Calculated properties

* ZrSn2S2Se4 (P3m1, #156): HSE06+D3(BJ) cell volume per atom 23.5 Å3/atom
* LiCa2AlO4 (I-42m, #121): RPA@r2SCAN E_f -2.92 eV/atom
* TiNbGaAl (Pmmm, #47): PET-OMat-S (machine-learned potential) cell volume per atom 16.3 Å3/atom
* lithium indium oxide (LiInO2) (R-3m, #166): HSE calculated smallest direct gap 4.128 eV
* SrPdAg4 (P-6m2, #187), -3% biaxial strain in the (10-10) plane: GGA-PBEsol softest optical mode frequency at q = 0 (negative if unstable) 53.20 1/cm
* BeCdSn2SbAs3 (Cm): MACE-MPA-0 (machine-learned potential) polycrystalline transverse sound velocity 1.927 km s⁻¹, Debye temperature from elastic constants 214.2 K
* CoN (F-43m), -1.5% uniaxial strain along [110]: HSE softest optical mode frequency at q = 0 (negative if unstable) 664.4 1/cm
* TiVW (I4mm, #107): optB86b-vdW cell volume per atom 15.1 Å3/atom
* CaNiAlSi2 (I-4m2): MACE-MPA-0 (machine-learned potential) (remark: without LO-TO splitting) maximum zone-center phonon frequency (no LO-TO splitting) 401 1/cm
* In3GaAsPSb2 (Cm), -1.5% biaxial strain in the (001) plane: HISS cell volume per atom 28.2 Å3/atom
* Pd2AgSn2 (P3m1): GGA-PBEsol (remark: without LO-TO splitting) maximum zone-center phonon frequency (no LO-TO splitting) 203 1/cm
* Ca2LaInO (P4/mmm, #123): LDA N(E) within ~0.4 eV of EF 0.354 states/eV per atom, maximum zone-centre phonon frequency ω_max of the modelled cell 327.0 1/cm
* GaAl2PAs2 (P3m1, #156), +2.4% biaxial strain in the (0001) plane, other dimensions held: GGA-PBEsol calculated band gap Eg 1.00 eV
* CaMgSc4In6 (C2/m, #12): vdW-DF3-opt1 E_f -0.38 eV/atom
* Ti5TaAl2C4 (P3m1, #156): r2SCAN+SOC N(E) within ~0.4 eV of EF 0.310 states/eV per atom
* Fr2CsI3Cl6 (C2/m): HSE calculated band gap Eg 3.55 eV
* Ga4PSb3 (Cmmm, #65): GGA-PBEsol N(E) within ~0.2 eV of EF 0.495 states/eV per atom
* Sb4Al4P3As5 (Cm, #8): GGA-PBEsol (remark: without LO-TO splitting) maximum zone-center phonon frequency (no LO-TO splitting) 452 1/cm
* CsTlInNbTe4 (I222, #23): HSE (remark: doubtful: it includes the strain energy of another functional's geometry) alloy formation enthalpy from the I-42m parent compounds CsTl2NbTe4 and CsIn2NbTe4 -1.972 meV/atom
* MgAg2SiSe4 (I-42m, #121), +3% uniaxial strain along [001]: N12-SX calculated band gap Eg 1.82 eV
* PrAuPb (P63mc, #186): PBEsol+U N(E) within ~0.2 eV of EF 0.193 states/eV per atom, spin polarization near EF 37.14 %, largest local spin magnetic moment μ_spin 1.996 Bohr magnetons
* In2Ga3P2As3 (Imm2), -2% biaxial strain in the (001) plane: optB88-vdW energy relative to the unstrained structure 6.001 meV/atom, direction-averaged in-plane stress σip (positive for tension) -1.968 GPa
* Sc2HfIr2 (P-3m1, #164): HSE E_f -1.00 eV/atom
* CaZn3SSe3 (P3m1, #156): GGA-PBEsol cell volume per atom 24.0 Å3/atom
* HfZr2SiO8 (I-42m, #121), at 15 GPa: GGA-PBEsol (remark: without LO-TO splitting) maximum zone-center phonon frequency (no LO-TO splitting) 877 1/cm
* Sr4PtPd (C2/m, #12), on the lattice of Ba4PtPd: PET-OMat-S (machine-learned potential) softest optical mode frequency at q = 0 (negative if unstable) 31.19 1/cm
* Ca2PdPtH8 (C2/m, #12): PET-MAD-S 1.6 (machine-learned potential) E_f -0.42 eV/atom
* Al2PSb (Pmc21, #26): AFQMC cohesive energy per atom 3.855 eV/atom
* SnGeSb2Se5 (R3m, #160): r2SCAN+rVV10 softest optical mode frequency at q = 0 (negative if unstable) 26.53 1/cm
* Si3Ge5 (R3m, #160): GGA-PBEsol calculated smallest direct gap 0.487 eV
* Ca4Sc2Ga4O13 (I-42m): r²SCAN static εr 6.9
* Au2AgNiIn2 (C2, #5), +2% biaxial strain in the (010) plane: LDA N(E) within ~0.2 eV of EF 0.440 states/eV per atom